Computed values

rhombohedral LaBiAl2O6 (R32), (0001) biaxial strain, ε = +1.5% | DFT (PBE) | (0001) out-of-plane strain -0.703 %
hexagonal Hf4AlN3 (P63/mmc), (0001) biaxial strain, ε = +0.5% | DFT (PBEsol) | (0001) out-of-plane strain -0.400 %
trigonal Ge3Br2I4 (P-3m1), (0001) biaxial strain, ε = -1% | rev-vdW-DF2 | (0001) out-of-plane strain 0.743 %
trigonal Ge5Si (P3m1), (0001) biaxial strain, ε = +1% | DFT (PBEsol) | (0001) out-of-plane strain -0.397 %